DFT results

crystal; symmetry; functional; result
Mn1 Ni1 P1; P-62m; DFT-r2SCAN; "density 6.79 g/cm³; energy above competing phases -55 meV/atom; cohesive energy 4.39 eV/atom; states at Fermi level 0.26 per eV per atom"
Ca2CoO2Br2; I4/mmm; r2SCAN+rVV10; "density 4.34 g/cm³; cohesive energy 4.83 eV/atom"